Calculated properties

Within r²SCAN + spin-orbit coupling, n-type conduction in C2PrRh in Amm2 (remark: The undoped crystal's own electrons and holes change the coefficient by 10 μV/K or more up to 10²¹ per cm³ at 300 K, up to 10²¹ at 600 K and up to 10²¹ at 900 K, and the second set's often at heavier doping and lower temperature too. Those values hang on the overlap, and on giving electrons and holes the same relaxation time. r2SCAN can close a real gap) is found to have a highest power factor over relaxation time (300 K) of 0.66 ×10¹⁰ W/(m K² s), a highest power factor over relaxation time (600 K) of 3.1 ×10¹⁰ W/(m K² s) and a highest power factor over relaxation time (900 K) of 6.4 ×10¹⁰ W/(m K² s).

Hf2RhAu3 in P4mm was studied in PBEsol + spin-orbit coupling, where its resistivity rise at 300 K equals 0.34 % per K, its resistivity at 77 K equals 10 μΩ cm, its resistivity of 8nm wire along best of three axes at 300 K equals 47 μΩ cm, its current weighted mean free path at 300 K equals 5.1 nm, its Drude lifetime at 300 K equals 9.8 fs and its electronic thermal conductivity by Wiedemann Franz at 300 K equals 15 W/(m K).

2H-silicon carbide in P63mc (calculated at 600 K) was studied in r²SCAN, where its cubic forces at classical thermal displacements percent of harmonic equals 15, its four phonon percent of heat carrying phonons scattering equals 3 and its tunnelling percent of conductivity equals 0.00.

N-type conduction in F4H3K in R-3c was studied in r²SCAN + spin-orbit coupling, where its Seebeck coefficient at 300 K (doping 1e+18 per cm³) equals -426 μV/K, its Seebeck coefficient at 300 K (doping 1e+19 per cm³) equals -233 μV/K and its Seebeck coefficient at 300 K (doping 1e+20 per cm³) equals -80 μV/K.

Within HSE06, CeSiBO5 in P31 is found to have an electronic permittivity of 3.19, a refractive index of 1.79, a birefringence of 0.012, a reflectance below the gap of 0.079 and an electronic polarisability of 9.15 Å³ per formula unit.

Within r²SCAN+U, Ba2CoNbO6 in I4/mmm is found to have a rms displacement along one axis at 0 K (Ba) of 0.034 Å, a rms displacement along one axis at 0 K (Co) of 0.040 Å, a rms displacement along one axis at 0 K (Nb) of 0.032 Å and a rms displacement along one axis at 0 K (O) of 0.058 Å.

Within HSE06 + spin-orbit coupling, n-type conduction in M-niobia is found to have a Seebeck coefficient at 900 K (doping 1e+18 per cm³) of -547 μV/K, a Seebeck coefficient at 900 K (doping 1e+19 per cm³) of -349 μV/K and a Seebeck coefficient at 900 K (doping 1e+20 per cm³) of -160 μV/K.

Within r²SCAN, D022 Pd3Ta in I4/mmm is found to have an electron phonon coupling lambda of 0.18, a three lowest branches share of lambda of 34 %, a superconducting temperature of 0.00 K, a superconducting temperature anisotropic of 0.00 K, a Sommerfeld coefficient with phonon enhancement of 3.7 mJ/(K² mol of formula units) and a states of both spins at Fermi level of 0.33 per eV per atom.